- BaCuScSe3 (space group Cmcm): hybrid DFT (HSE06) calculated least direct gap 1.77 eV
- K2MnP (space group P4/nmm): DFT-PBE density 1.86 g/cm³, energy above competing phases 17 meV/atom, cohesive energy 2.61 eV/atom, states at Fermi level 0.41 per eV per atom
- Ca$_2$La$_2$O$_2$S$_3$ (space group R$\bar{3}$m, rhombohedral): r2SCAN+rVV10 energy of formation -3.05 eV per atom
- SrCaAu$_2$Si$_2$ (space group P$\bar{6}$m2, hexagonal): DFT (r2SCAN) energy of formation -0.70 eV per atom